{"formula": "CeAu4Zn2", "sg": "I4/mmm", "case": "(100) surface, 10.4 Å film", "xc": "rVV10", "average DOS within approximately ±0.2 eV of the Fermi level [states/eV per atom]": 0.904, "spin polarization around the Fermi energy [%]": 66.62, "maximum spin magnetic moment on a single atom [μ_B]": 0.971}
{"formula": "TiWMoAl", "sg": "F-43m", "case": "(110) surface plane, 4.4-Å-thick slab", "xc": "HSE06 hybrid DFT", "average DOS within approximately ±0.2 eV of the Fermi level [states/eV per atom]": 0.885}
{"formula": "MgNi4P2", "sg": "P42/mnm", "case": "neutral P-on-Ni antisite, 28-atom cell", "xc": "DFT (PBEsol)", "average DOS within approximately ±0.4 eV of the Fermi level [states/eV per atom]": 0.523}
{"formula": "cubic CsFeF3", "case": "neutral v_Cs defect, simulation box of 35 atoms", "xc": "DFT (PBEsol)", "average DOS within approximately ±0.4 eV of the Fermi level [states/eV per atom]": 0.659, "spin polarization around the Fermi energy [%]": -100, "net spin magnetic moment per cell [μ_B]": 29, "maximum spin magnetic moment on a single atom [μ_B]": 3.677}